{"compound": "InGaZnO4 (amorphous)", "system": "In atom (bonded to 6 O; 2.49 Å from the defect) at interstitial H (charge -1; as H on metal; nearest metals Ga at 1.6 Å, In at 2.5 Å, In at 2.8 Å, In at 3.1 Å and Ga at 3.2 Å)", "method": "r2SCAN meta-GGA", "remark": "such values missed their lab check, which had only other elements; a learned potential made the glass; usually not the lowest form at this charge", "C_Q (e²qQ/h) of ¹¹⁵In [MHz]": -208, "asymmetry parameter of the nuclear quadrupole interaction": 0.48}
{"compound": "amorphous indium gallium zinc oxide with an atomic ratio of In:Ga:Zn = 5:1:3", "system": "In atom (bonded to 6 O at 2.08 to 2.54 Å), quenched structure 3, no defects", "method": "r2SCAN meta-GGA", "remark": "such values missed their lab check, which had only other elements; a learned potential made the glass", "C_Q (e²qQ/h) of ¹¹⁵In [MHz]": 269, "asymmetry parameter of the nuclear quadrupole interaction": 0.55}
{"compound": "amorphous In-Ga-O with In:Ga = 3:1", "system": "In atom (bonded to 6 O at 2.10 to 2.34 Å), quenched structure 3, no defects", "method": "HSE06 on r2SCAN geometries", "remark": "such values missed their lab check, which had only other elements; a learned potential made the glass", "C_Q (e²qQ/h) of ¹¹⁵In [MHz]": -217}
{"compound": "amorphous In-Ga-O with In:Ga = 2:1", "system": "In atom (bonded to 6 O; 3.64 Å from the defect) at an O vacancy (charge +2; the missing O was bonded to 2 In and 2 Ga; nearest metals Ga at 2.2 Å, In at 2.6 Å, In at 2.7 Å, Ga at 2.7 Å and Ga at 3.4 Å)", "method": "LAK on r2SCAN geometries", "remark": "such values missed their lab check, which had only other elements; a learned potential made the glass", "C_Q (e²qQ/h) of ¹¹⁵In [MHz]": -209}